Computed values

Cd2Na2RbCsO4 (C2, #5), biaxially strained by +1.2% in the (001) plane by r2SCAN → computed band gap 1.78 eV
GaFeCr2 (F-43m, #216) by PBEsol (remark: doubtful) → density of states within about 0.2 eV of the Fermi level 0.868 states/eV per atom, mean Fermi velocity 1.926 10⁵ m/s, spin polarisation near the Fermi level -78.26 %, shear modulus (Hill average) 89.65 GPa, Young's modulus (Hill average) 235.0 GPa, elastic constant C11 288.2 GPa